When Mo₆SrTe₆ (space group P6̄) is calculated with hybrid DFT (HSE06), the calculated band gap is 0.00 eV.

We ran DFT (r2SCAN) on GaAgScY (space group F4̄3m) and found that its plasma frequency is 3.22 eV, its rms Fermi velocity is 3.84 ×10⁵ m/s and its resistivity times mean free path is 18.8 ×10⁻¹⁶ Ω m².

We ran DFT (r2SCAN) on Al₂Zn₂ScAc (space group P3̄m1) and found that its resistivity times mean free path along worst axis is 45.1 ×10⁻¹⁶ Ω m² and its spin polarisation of current is -11 %.

We ran DFT (r2SCAN) on Fe₄Cr₃ (space group I4/mmm) and found that its nearest neighbours (Fe–Fe) is 2.47 Å, its nearest neighbours (Cr–Fe) is 2.51 Å and its nearest neighbours (Cr–Cr) is 2.53 Å.

When In₂AuBa₂ (space group Amm2) is calculated with DFT (r2SCAN), the formation energy is -0.60 eV/atom.

When SrCa5P4 (space group C2/m) is calculated with r2SCAN+rVV10 shifted to the HSE06 gap, the calculated onset above band gap is 0.64 eV, the onset of direct absorption at 10 per μm is 2.62 eV, the direct absorption at 589 nm is 1.8 per μm and the efficiency of an ideal solar cell 0.5 μm thick by direct absorption is 17.0 %.

When MnGeO (space group Imm2) is calculated with DFT (r2SCAN), the mean Bader charge (Mn) is 1.37 e, the mean Bader charge (Ge) is -0.02 e and the mean Bader charge (O) is -1.34 e.

When ZrIr3B2 (space group P6/mmm) is calculated with DFT (r2SCAN), the absorption of a small sphere in water (400 to 700 nm) is 12 μm²/μm³ and the absorption of a small sphere in water (700 to 1350 nm) is 3.9 μm²/μm³.

We ran DFT (r2SCAN) on Ga₂CuLa (space group Cmmm) and found that its absorption of a small sphere in water (400 to 700 nm) is 19 μm²/μm³ and its absorption of a small sphere in water (700 to 1350 nm) is 6.9 μm²/μm³.

We ran DFT (r2SCAN) on SnPdTm (space group Pnma) and found that its states at the Fermi level is 0.39 per eV per atom.

We ran r2SCAN+U on CrSO4 (space group Cmcm) and found that its nearest neighbours (S–O) is 1.47 Å and its nearest neighbours (Cr–O) is 2.01 Å.

When C7H5Cl2NO2 (space group P212121) is calculated with r2SCAN+rVV10, the electron density of states mass is 12 m_e, the effective density of conduction states at 300 K is 9.9e+20 per cm³, the distance to the next conduction band is 0.00 eV, the hole mass is 14 m_e, the hole density of states mass is 16 m_e and the effective density of valence states at 300 K is 1.7e+21 per cm³.